First-principles data

formula	theory	remark	result
the reaction CH3N(C)CH3* + O* → CH3N(C)CH2* + OH* on Ru(0001)	harmonic transition-state theory on rev-vdW-DF2	this method missed its lab check on barriers	log10 k_fwd (s⁻¹ per site, unit coverages) at 200 °C -3.5; log10 k_fwd (s⁻¹ per site, unit coverages) at 300 °C -0.5; log10 k_fwd (s⁻¹ per site, unit coverages) at 400 °C 1.5; log10 of the reverse rate coefficient in s⁻¹ per surface site at 300 °C, for unit coverages of the reacting species 5.4
SiHF3(ads) → SiF3(ads) + H(ads) on the Rh(111) surface	harmonic transition-state theory on optB88-vdW//rev-vdW-DF2	the same calculation in rev-vdW-DF2 missed its lab check on barriers; it probably has a faster way to split; no saddle was found on the path	log10 of the forward rate coefficient in s⁻¹ at 200 °C 12.6; log10 of the forward rate coefficient in s⁻¹ at 300 °C 12.7; log10 of the forward rate coefficient in s⁻¹ at 400 °C 12.9; log10 of the reverse rate coefficient in s⁻¹ per surface site at 300 °C, for unit coverages of the reacting species 2.5; log10 of the reactive sticking coefficient at 300 °C -0.3
CH2CCH2* + O* → CH2CCH* + OH* on Mo(111)	harmonic transition-state theory on optB88-vdW//rev-vdW-DF2	the same calculation in rev-vdW-DF2 missed its lab check on barriers	log10 k_fwd (s⁻¹ per site, unit coverages) at 200 °C 2.8; log10 k_fwd (s⁻¹ per site, unit coverages) at 300 °C 4.5; log10 k_fwd (s⁻¹ per site, unit coverages) at 400 °C 5.8; log10 of the reverse rate coefficient in s⁻¹ per surface site at 300 °C, for unit coverages of the reacting species 3.9
the reaction CH3CH2CH2C* → CH3CH2CHC* + H* on Ir(111)	harmonic transition-state theory on rev-vdW-DF2	this method missed its lab check on barriers	log10 of the forward rate coefficient in s⁻¹ at 200 °C 6.3; log10 of the forward rate coefficient in s⁻¹ at 300 °C 7.4; log10 of the forward rate coefficient in s⁻¹ at 400 °C 8.2; log10 of the reverse rate coefficient in s⁻¹ per surface site at 300 °C, for unit coverages of the reacting species 6.7
the reaction N2* → 2 N* on Si-terminated TiSi(210) (axes b < c < a)	harmonic transition-state theory on rev-vdW-DF2	this method missed its lab check on barriers	log10 of the forward rate coefficient in s⁻¹ at 200 °C 2.9; log10 of the forward rate coefficient in s⁻¹ at 300 °C 4.4; log10 of the forward rate coefficient in s⁻¹ at 400 °C 5.4; log10 of the reverse rate coefficient in s⁻¹ per surface site at 300 °C, for unit coverages of the reacting species -9.3; log10 of the reactive sticking coefficient at 300 °C -5.0
the reaction cyclo[CH(SiI3)CHCHCHCH]* → cyclo[CH(SiI2)CHCHCHCH]* + I* on Ru/Si-terminated CsCl-type RuSi(110)	harmonic transition-state theory on optB88-vdW//rev-vdW-DF2	the same calculation in rev-vdW-DF2 missed its lab check on barriers	log10 of the forward rate coefficient in s⁻¹ at 200 °C 10.9; log10 of the forward rate coefficient in s⁻¹ at 300 °C 11.2; log10 of the forward rate coefficient in s⁻¹ at 400 °C 11.5; log10 of the reverse rate coefficient in s⁻¹ per surface site at 300 °C, for unit coverages of the reacting species -5.1; log10 of the reactive sticking coefficient at 300 °C 0.0
bond-breaking step that turns adsorbed CH3N(CH3)CHCH2 into adsorbed CH3N(CH3)CCH2 plus hydrogen adatom on Al/Ni-terminated NiAl(110)	harmonic transition-state theory on r²SCAN+rVV10//rev-vdW-DF2	the same calculation in rev-vdW-DF2 missed its lab check on barriers	log10 of the forward rate coefficient in s⁻¹ at 200 °C 4.2; log10 of the forward rate coefficient in s⁻¹ at 300 °C 5.8; log10 of the forward rate coefficient in s⁻¹ at 400 °C 7.0; log10 of the reverse rate coefficient in s⁻¹ per surface site at 300 °C, for unit coverages of the reacting species 4.4; log10 of the reactive sticking coefficient at 300 °C -3.0
the reaction PtF6* → PtF5* + F* on Si-terminated PtSi(011) (axes b < a < c)	harmonic transition-state theory on RPBE//rev-vdW-DF2	it probably has a faster way to split; further bonds break past the saddle	log10 of the forward rate coefficient in s⁻¹ at 200 °C 13.0; log10 of the forward rate coefficient in s⁻¹ at 300 °C 13.1; log10 of the forward rate coefficient in s⁻¹ at 400 °C 13.1; log10 of the reverse rate coefficient in s⁻¹ per surface site at 300 °C, for unit coverages of the reacting species -7.8; log10 of the reactive sticking coefficient at 300 °C 0.0
reaction Ta(N(CH3)2)4(NH3)* → Ta(N(CH3)2)4* + NH3* on N-terminated ε-TaN(10-11)	harmonic transition-state theory on optB88-vdW//rev-vdW-DF2	the same calculation in rev-vdW-DF2 missed its lab check on barriers	log10 of the forward rate coefficient in s⁻¹ at 200 °C 8.8; log10 of the forward rate coefficient in s⁻¹ at 300 °C 9.7; log10 of the forward rate coefficient in s⁻¹ at 400 °C 10.2; log10 of the reverse rate coefficient in s⁻¹ per surface site at 300 °C, for unit coverages of the reacting species -5.9
reaction SiH3SiH2SiH2* → SiH3SiH2* + SiH2* on Si/Ti-terminated C54-TiSi2(131) (axes a < b < c)	harmonic transition-state theory on rev-vdW-DF2	this method missed its lab check on barriers; a bond is so stretched that an adsorbate may be little more than its pieces; the barrier may be too low, as DFT didn't follow the whole path	log10 of the forward rate coefficient in s⁻¹ at 200 °C 5.2; log10 of the forward rate coefficient in s⁻¹ at 300 °C 6.6; log10 of the forward rate coefficient in s⁻¹ at 400 °C 7.6
the reaction CHCHCHCHCHO* + O* → CHCHCHCCHO* + OH* on Cu(111)	harmonic transition-state theory on r²SCAN+rVV10//rev-vdW-DF2	the same calculation in rev-vdW-DF2 missed its lab check on barriers	log10 k_fwd (s⁻¹ per site, unit coverages) at 200 °C 2.1; log10 k_fwd (s⁻¹ per site, unit coverages) at 300 °C 4.1; log10 k_fwd (s⁻¹ per site, unit coverages) at 400 °C 5.5; log10 of the reverse rate coefficient in s⁻¹ per surface site at 300 °C, for unit coverages of the reacting species 3.6
splitting of surface-bound N2H4 into surface-bound NH2NH and one hydrogen adatom on the (001) face of beta-Mo2N terminated by molybdenum and nitrogen	harmonic transition-state theory on rev-vdW-DF2	this method missed its lab check on barriers	log10 of the forward rate coefficient in s⁻¹ at 200 °C 9.0; log10 of the forward rate coefficient in s⁻¹ at 300 °C 9.7; log10 of the forward rate coefficient in s⁻¹ at 400 °C 10.2; log10 of the reverse rate coefficient in s⁻¹ per surface site at 300 °C, for unit coverages of the reacting species 2.5; log10 of the reactive sticking coefficient at 300 °C 0.0